Simulation summary

Sn₂AuPd₃Sb₆ (space group #148), copper at the palladium position, site fraction 1/6 / r²SCAN+rVV10+SOC (remark: doubtful: it includes the strain energy of another functional's geometry) / substitution energy 1.31 eV
Al₂AgCo (space group #119), nickel at the cobalt position, site fraction 1/9 / SOGGA (remark: doubtful: it includes the strain energy of another functional's geometry) / substitution energy -0.42 eV
Ba₂LiNaH₆ (space group #123), cadmium at the sodium position, site fraction 1/4 / hybrid DFT (HSE06) / substitution energy 1.68 eV
Ru₂SrGe₂ (space group #139), aluminum at the germanium position, site fraction 1/10 / vdW-DF3-opt2 / substitution energy 0.61 eV
Mo2V2S7Se (space group P3m1), Cr substituting for Mo (site 1 of 2), 1 in 6 / r²SCAN+D3(BJ) (remark: doubtful: it includes the strain energy of another functional's geometry) / substitution energy 1.16 eV
Mg₄Ca₃Ge₄ (space group #12), zinc at the germanium position (6-fold site), site fraction 1/12 / DFT (PBEsol) / substitution energy 1.17 eV
ZnCd₃Mg₂S₆ (space group #156), copper at the cadmium position (site 1 of 3), site fraction 1/12 / PET-OMat-S (machine-learned potential) / substitution energy 1.19 eV
TaNb2N3 (space group P-3m1), Bi substituting for Nb (site 1 of 2), 1 in 16 / PET-OMat-S (machine-learned potential) / substitution energy 6.04 eV
Ti₂HfN₃ (space group #129), oxygen at the nitrogen position (next to 6 Ti), site fraction 1/24 / DFT (PBEsol) / substitution energy -1.63 eV
AgMgSb (space group #120), bismuth at the antimony position, site fraction 1/8 / DFT-LDA (remark: doubtful: it includes the strain energy of another functional's geometry) / substitution energy 0.25 eV
V₂Mg₃O₈ (space group #64), tin at the vanadium position, site fraction 1/4 / DFT (r2SCAN) / substitution energy 6.11 eV
D022 Al₃Ti (space group #139), arsenic at the aluminum position (site 1 of 2), site fraction 1/27 / r²SCAN+rVV10 / substitution energy -0.27 eV
PtZr₂Si₂ (space group #127), copper at the platinum position, site fraction 1/6 / r²SCAN+SOC / substitution energy 1.96 eV
zinc-blende ZnS, tin at the zinc position, site fraction 1/16 / DFT (PBEsol) / substitution energy 2.20 eV
AlHf₄C₂Sb (space group #187), tin at the antimony position, site fraction 1/4 / DFT (PBEsol) / substitution energy -0.14 eV
AlSr₃O₄F (space group #140), potassium at the strontium position (10-fold site), site fraction 1/12 / WC (remark: doubtful: it includes the strain energy of another functional's geometry) / substitution energy 3.99 eV